crystal, space group, system, method, result
GdPdSi3, I4mm, -, r²SCAN+rVV10, density 6.70 g/cm³; energy above competing phases 73 meV/atom; cohesive energy 5.28 eV/atom; states at Fermi level 0.29 per eV per atom
Sr6BiAl(BO3)6, R-3, (10-11) surface, r2SCAN, surface energy 1.09 J/m²
zinc blende InAs, -, temperature: 600, r²SCAN+rVV10, lattice thermal conductivity along c at 600 K by the Boltzmann equation in r2SCAN 10.71 W/(m K)
orthorhombic MoGe2 (102), -, -, r2SCAN, surface energy 1.62 J/m²